First-principles data

1. methylated amorphous SiO2 (a model of SiOCH), with 2.8 Si-CH3 and 1.4 OH per nm², MoF6 adsorbed, 1.45 nm² cell: r2SCAN+rVV10 (remark: one patch of a glass that a learned potential made; the slab may have a lower form) Δμz of the cell on adsorption, with z along the outward normal and positive meaning positive end outward -0.05 e Å, ZPE correction to the adsorption energy 0.02 eV, entropy of adsorption in the harmonic approximation at 250 °C and 1 bar -144 J/(mol K)